Computed values

Formula; Space group; Functional; Remark; Energy of formation [eV/atom]
Cs3RbCl4; Im-3m; rev-vdW-DF2; -; -2.17
In₄SnC₂S; #187; TM; -; 0.40
AlB₅N₃P₃; #38; OFR2; doubtful: it includes the strain energy of another functional's geometry; -0.20
Re4Se3Te5; Cm; r2SCAN+rVV10; -; -0.07
IrGe4; P3121; r2SCAN; -; -0.13
PbCd₂ZnSe₄; #1; TM; doubtful: it includes the strain energy of another functional's geometry; -0.46
TiIrCoCu; #216; RPA@PBEsol; doubtful: it includes the strain energy of another functional's geometry; -0.29
ordered GaSe₀.₂S₀.₈; #71; r2SCAN; -; -0.43